compound & symmetry & case & functional & remark & result \\
\hline
rutile titanium(IV) oxide & - & copper on the titanium site, charge -1, spin 1, about D2h symmetry, nucleus: O with 2 Ti at 1.91 to 1.92 Å and 1 Cu at 1.99 Å, 1.99 Å from the atom with the most spin, mean of 2 alike & r2SCAN on HSE06 geometries & - & nuclear quadrupole coupling constant of ¹⁷O -3.95 MHz; Voronoi spin population of the atom 0.115 electrons \\
InGaZnO$_4$ (indium gallium zinc oxide) & P2/m, no. 10 & complex of tungsten on the indium site and a vacancy on the gallium sublattice, Ga and Zn ordered in rows, charge +2, spin 1, on the In site with 6 O at a mean 2.19 Å, about C1 symmetry, nucleus: O with 2 Ga at 1.89 to 2.17 Å and 2 Zn at 1.98 to 1.99 Å, 4.27 Å from the atom with the most spin & DD-PBE0 on HSE06 geometries & the sign means little, as η is near 1 & nuclear quadrupole coupling constant of ¹⁷O 2.83 MHz \\
tetragonal rutile tin(IV) oxide & - & magnesium on the tin site, charge 0, spin 1, about C2v symmetry, nucleus: O with 2 Sn at 2.15 to 2.18 Å and 1 Mg at 2.22 Å, with the most spin, mean of 2 alike & r2SCAN on HSE06 geometries & - & nuclear quadrupole coupling constant of ¹⁷O -11.8 MHz; Voronoi spin population of the atom 0.800 electrons \\
sapphire (aluminum(III) oxide) & - & complex of nitrogen on the oxygen site and a vacancy on the oxygen sublattice, charge 0, spin 1/2, about C1 symmetry, nucleus: O with 4 Al at 1.88 to 2.00 Å, 1.94 Å from the atom with the most spin & r2SCAN on HSE06 geometries & - & nuclear quadrupole coupling constant of ¹⁷O 2.86 MHz; Voronoi spin population of the atom 0.031 electrons \\
hafnon (hafnium(IV) silicate) & - & complex of nitrogen on the oxygen site and hydrogen in an interstitial position, charge +1, spin 1/2, about C1 symmetry, nucleus: O with 1 Si at 1.64 Å and 2 Hf at 2.12 to 2.31 Å, 2.77 Å from the atom with the most spin & hybrid DFT (HSE06) & this charge is never the stable one; the sign means little, as η is near 1 & nuclear quadrupole coupling constant of ¹⁷O -2.97 MHz; η 0.96 \\
alpha-quartz SiO2 & P3221 & N on O's site, charge 0, spin 1/2, about C1 symmetry, nucleus: O with 2 Si at 1.61 Å, 2.79 Å from the atom with the most spin & r2SCAN on HSE06 geometries & - & nuclear quadrupole coupling constant of ¹⁷O -5.08 MHz; Voronoi spin population of the atom 0.002 electrons \\
monoclinic hafnium(IV) oxide & P2$_1$/c, no. 14 & iron on the hafnium site, charge 0, spin 2, about C1 symmetry, nucleus: O with 1 Fe at 2.06 Å and 3 Hf at 2.17 to 2.42 Å, 2.06 Å from the atom with the most spin & r2SCAN on HSE06 geometries & the ground state is unsure & nuclear quadrupole coupling constant of ¹⁷O -3.86 MHz; Voronoi spin population of the atom 0.021 electrons \\
monoclinic gallium sesquioxide & - & vacancy on the gallium sublattice, charge -2, spin 1/2, on the Ga site with 4 O at a mean 1.84 Å, about Cs symmetry, nucleus: O with 4 Ga at 1.87 to 2.10 Å, 2.72 Å from the atom with the most spin, mean of 2 alike & r2SCAN on HSE06 geometries & the state is in doubt & nuclear quadrupole coupling constant of ¹⁷O -2.18 MHz; Voronoi spin population of the atom 0.033 electrons \\
monoclinic zirconium(IV) oxide & - & native zirconium interstitial, charge +3, spin 1/2, about C1 symmetry, nucleus: O with 4 Zr at 2.07 to 2.30 Å, 4.02 Å from the atom with the most spin & r2SCAN on HSE06 geometries & - & nuclear quadrupole coupling constant of ¹⁷O 0.78 MHz; Voronoi spin population of the atom 0.017 electrons \\
wurtzite zinc monoxide & P6$_3$mc, no. 186 & vacancy on the zinc sublattice, charge 0, spin 1, about Cs symmetry, nucleus: O with 3 Zn at 1.89 to 1.90 Å, 3.51 Å from the atom with the most spin & r2SCAN on HSE06 geometries & - & nuclear quadrupole coupling constant of ¹⁷O 1.88 MHz; Voronoi spin population of the atom 0.121 electrons \\
bixbyite diindium trioxide & Ia-3, no. 206 & complex of nitrogen on the oxygen site and silicon on the indium site, charge +1, spin 1/2, on the In site with 6 O at a mean 2.19 Å, about C1 symmetry, nucleus: O with 4 In at 2.16 to 2.18 Å, 2.77 Å from the atom with the most spin & r2SCAN on HSE06 geometries & this charge is never the stable one & nuclear quadrupole coupling constant of ¹⁷O 1.04 MHz; Voronoi spin population of the atom 0.028 electrons \\
4H-carborundum & P6$_3$mc, no. 186 & complex of fluorine on the carbon site and oxygen in an interstitial position, 4H polytype, charge 0, spin 1/2, on the quasi-cubic site of C, about Cs symmetry, nucleus: O with 2 Si at 1.64 to 1.65 Å, part of the defect, 2.79 Å from the atom with the most spin & r2SCAN on HSE06 geometries & probably depends on the cell's size & nuclear quadrupole coupling constant of ¹⁷O -5.96 MHz; Voronoi spin population of the atom 0.021 electrons \\
MgO & Fm-3m & vacancy of Mg, charge +1, spin 3/2, about C2v symmetry, nucleus: O with 5 Mg at 2.01 to 2.05 Å, 3.07 Å from the atom with the most spin & PBEsol on HSE06 geometries & HSE06, which gave the structure, may spread the hole too far; the sign means little, as η is near 1 & nuclear quadrupole coupling constant of ¹⁷O -0.72 MHz \\